Calculated properties

| compound | symmetry | case | functional | remark | result |
|---|---|---|---|---|---|
| bare α-Al2O3(0001) slab | - | ordered monolayer of the sulfonic acid C12H26O3S (R-SO3H → RSO3* + H*, R = dodecyl, H* on a surface anion) | rev-vdW-DF2 | not checked against measurements; a small difference, which magnifies errors | ΔE per added molecule (2.56 → 3.41 molecules/nm², ΔE < 0 favorable) -4.1 eV; ΔE per added molecule (3.41 → 5.11 molecules/nm², ΔE < 0 favorable) -2.2 eV |
| magnesium oxide (MgO) | - | arsenic on the oxygen site (As_O) | DD-RSH-CAM | a further charge may be stable; this method missed its lab check | upper limit of the stable charge-state range 5 e; lowest stable charge state -1 e |
| the gas-phase dissociation SiH(NMe2)3 → SiH(NMe2)2 + NMe2 | - | - | B2GP-PLYP-D3(BJ)//ωB97X-D3(BJ) | not checked against measurements | BDE(0 K) 4.11 eV |
| gaseous Hf(NMe2)(OH)3 | - | name: (dimethylamido)trihydroxohafnium | ωB97M-V//ωB97X-D3(BJ) | - | N 2p contribution to the hole orbital after ionisation without geometry relaxation 68 %; H 1s contribution to the hole orbital after ionisation without geometry relaxation 18 %; Hf 5d contribution to the hole orbital after ionisation without geometry relaxation 6 %; r_rms of the orbital vacated on vertical ionisation 1.6 Å |
| beta-gallium oxide | C2/m | nitrogen on the oxygen site (N_O), on the O site with 4 Ga neighbours at a mean 2.01 Å, net spin 1 μB at charge 0 and 0 μB at charge -1, in a metastable form at charge 0 | r²SCAN + one-dimensional multiphonon theory with HSE06 coupling | such values missed their lab check badly, and real capture can be far faster | direct multiphonon-emission cross section for conduction-band electron capture at 300 K, q = 0 7.2e-17 cm² |
| silicon (Si) | - | fluorine–oxygen defect pair (F_i–O_i), in its lowest form at each charge | DFT-HSE06 | - | ΔV_rel (q = -1, EF = EV) 14.2 Å3; relaxation volume at charge -1, Fermi level at the bottom of the conduction band 17.1 Å3; sensitivity of the defect formation energy to biaxial tensile strain in the (001) plane, charge state -1, electron chemical potential at the VBM -110 meV/%; rate of change of the formation energy with uniaxial-stress tensile strain along [110], q = -1, Fermi energy at the valence band edge, lowest value over orientations -109 meV/%; max ∂E_form/∂ε for [110] uniaxial stress, tension positive, maximum taken over orientations, charge state q = -1, εF = VBM 6 meV/% |
| potassium–yttrium neutral-atom pair in isolation | - | lowest electronic state found, relative to the separate atoms | scalar-relativistic LDA | not checked against measurements | two-body interaction energy at 0.6 Å separation 780.3 eV; two-body interaction energy at 0.7 Å separation 488.5 eV; two-body interaction energy at 0.8 Å separation 315.1 eV; two-body interaction energy at 0.9 Å separation 204.9 eV; two-body interaction energy at 1 Å separation 135.0 eV; two-body interaction energy at 1.1 Å separation 91.77 eV |
| the gas-phase dissociation TiCl2(OMe)2 → TiCl(OMe)2 + Cl | - | - | ωB97M-V//ωB97X-D3(BJ) | not checked against measurements | BDE(0 K) 3.97 eV |
| N vacancy in a stack of monoclinic HfO2(010) between TiN(001) electrodes with 7.5 more O per nm² | - | 4.4 Å inside the electrode from interface 1, at a site bonded to 6 Ti, 9.4×10¹³ per cm² | LAK | one site in one model; only its sign was checked against measurements | electron Schottky barrier shift (positive if the effective work function rises) -0.01 eV |
| dissociation of adsorbed CH3CH2CH2CH3 into CH3CH2CH2CH2* and H* on Si-terminated t-WSi2(112) (tetragonal) | - | - | rev-vdW-DF2 | this method missed its lab check | activation energy from the adsorbed reactant 1.33 eV; ETS − E(gas-phase reactant) 0.93 eV |
| MgAl2 | I4_1/amd | (110) top surface, current along [1-10], single crystal with fully diffuse surfaces | r²SCAN + a Boltzmann size-effect model | not checked against measurements; its bulk resistivity comes from a calculation that missed its lab check | 295 K resistivity of a square nanowire, 5 nm × 5 nm cross-section 18.9 μΩ cm; 295 K resistivity of a square nanowire, 10 nm × 10 nm cross-section 12.3 μΩ cm; 295 K resistivity of a square nanowire, 20 nm × 20 nm cross-section 8.78 μΩ cm |
| Nb | Im-3m | - | DFT-r2SCAN | not checked against measurements | Sharvin conductance per unit area through the (001) plane 1.93 ×10¹⁵ S/m²; Sharvin conductance per unit area through the (110) plane 1.87 ×10¹⁵ S/m²; Sharvin conductance per unit area through the (111) plane 1.88 ×10¹⁵ S/m²; average Sharvin conductance per unit area over all plane orientations 1.89 ×10¹⁵ S/m² |
| dissociation of adsorbed SiH3OC(CH3)(CHC(CH3)(O)) into adsorbed SiH2OC(CH3)(CHC(CH3)(O)) and an adsorbed H atom on the Ni/Si-terminated (111) surface of NiSi | - | - | RPBE//rev-vdW-DF2 | the barrier may be too low, as DFT didn't follow the whole path | ETS − E(gas-phase reactant) -0.09 eV |
| chromium–niobium neutral-atom pair in isolation | - | lowest electronic state found, the interaction energy over the bare nuclei's repulsion | scalar-relativistic r²SCAN | not checked against measurements | screening function at r = 1.2 Å 0.00260; screening function at r = 1.3 Å 0.00146; screening function at r = 1.4 Å 0.000727; screening function at r = 1.5 Å 0.000280; screening function at r = 1.6 Å 4.23e-05; screening function at r = 1.8 Å -0.000170 |
| C | Fd-3m | Si on C's site next to interstitial H, charge -1, atom: C with 3 C at 1.49 to 1.54 Å and 1 Si at 1.74 Å, 1.7 Å from the defect | HSE06 ΔSCF on r²SCAN geometries | such values missed their lab check | binding-energy shift of the C 1s photoemission peak from its position in the defect-free material -2.74 eV |
| elementary step Ru(CF3C(O)CC(CF3)O)(ads) → Ru(ads) + CF3C(O)CC(CF3)O(ads) on the Ru(0001) surface | - | - | r²SCAN+rVV10//rev-vdW-DF2 | the same calculation in rev-vdW-DF2 missed its lab check; the saddle has no imaginary mode on a rigid slab | activation energy from the adsorbed reactant 0.69 eV |
| zero-bias MIM junction of FE Hf0.5Zr0.5O2(001) (Pca2_1) with W(110) on both sides | - | 8 cation planes thick, ordered alloy, bcc W strained to fit the film, abrupt single-domain model, polarization counted from cubic fluorite, with 1/2 H added for each outermost cation at its top interface, polarized toward the top interface | TASK on r²SCAN+rVV10 geometries | the same calculation in HSE06 missed its lab check | Schottky barrier for electrons ΦBn (P away from the contact) 1.93 eV; n-type SBH (polarization into the interface) 2.11 eV; hole barrier height for polarization directed away from the interface 3.42 eV; p-type Schottky barrier with polarisation pointing towards the interface 3.24 eV |
| the gas-phase dissociative ionization e⁻ + Sb(OH) → Sb⁺ + OH + 2 e⁻ | - | - | PBE0-D3(BJ)//ωB97X-D3(BJ) | not checked against measurements; an atom's spin-orbit lowering may be too small | thermodynamic threshold (T = 0 K) 11.73 eV |
| gaseous TeMeBr⁺ | - | doublet, cation of: bromo(methyl)tellurium | ωB97X-D3(BJ) | - | net atomic charge of tellurium in the Hirshfeld scheme 0.69 e; Hirshfeld (stockholder) charge of the coordinated methyl group 0.16 e; net atomic charge of bromine in the Hirshfeld scheme 0.14 e; Hirshfeld Nα − Nβ for the Te atom 0.79; sum of Hirshfeld atomic spin populations over the methyl ligand 0.05; Hirshfeld Nα − Nβ for the Br atom 0.16 |
| clean (110) surface of molybdenum | - | MoO2Cl2 adsorbed on a full inhibitor layer of butyl(dimethylamino)dimethylsilane (bound by SiMe2(nBu)(NMe2) → SiC8H20N* + ½ H2; 2.0 per nm²), less one molecule per cell,, 1.54 nm² cell | r²SCAN+rVV10 | - | closest O···Mo contact, O of the molecule to Mo of the surface 2.05 Å; nearest molecule-to-surface Mo-Mo distance 2.55 Å; height of the precursor Mo atom above the topmost heavy atom of the undisturbed layer -2.6 Å; net Bader charge on the adsorbed molecule -2.00 e |
| gaseous AlMe(OEt) | - | name: ethoxo(methyl)aluminium | ωB97M-V//ωB97X-D3(BJ) | - | E(cation//cation) − E(cation//neutral) -0.98 eV; energy of the relaxed anion relative to the anion at the neutral geometry -0.28 eV |
| the gas-phase ion-pair formation e⁻ + CF3CHFCF3 → CF3CHCF3⁺ (rearranged) + F⁻ + e⁻ | - | parent molecule: 1,1,1,2,3,3,3-heptafluoropropane | B2GP-PLYP-D3(BJ)//ωB97X-D3(BJ) | not checked against measurements | thermodynamic threshold (T = 0 K) 10.57 eV |
| gas-phase reaction Pd(PMe3)2 → Pd(PMe3) + PMe3 | - | - | a collision-limit estimate on r²SCAN-D4//PBE0-D3(BJ) | not checked against measurements | upper bound on log10(k∞/s⁻¹) at 200 °C -0.6; upper bound on log10(k∞/s⁻¹) at 300 °C 2.7; upper bound on log10(k∞/s⁻¹) at 400 °C 5.0 |
| gas-phase reaction SeCl(OSiMe3) → SeCl + OSiMe3 | - | - | ωB97M-V//PBE0-D3(BJ) | not checked against measurements | bond dissociation enthalpy at 298 K 274.6 kJ/mol; Gibbs free energy change of the reaction at 298 K and 1 bar 226 kJ/mol; Gibbs free energy change of the reaction at 500 K and 1 bar 192 kJ/mol; Gibbs free energy change of the reaction at 700 K and 1 bar 157 kJ/mol |